DFT results

cubic MgMn$_{3}$F$_{8}$ (Pm$\bar{3}$m) by r2SCAN+U => magnetic moment 0.00 Bohr magnetons per atom
tetragonal ScCrTaO$_{6}$ (P4$_{2}$nm) by r2SCAN+U => magnetic moment 0.22 Bohr magnetons per atom